Computed values

Compound; Symmetry; Method; Remark; Mixing enthalpy with respect to C2/m SnWS3Se and C2/m SnReS3Se [meV/atom]
Sn2ReWS6Se2; Cm; vdW-DF; doubtful: it includes the strain energy of another functional's geometry; 0.524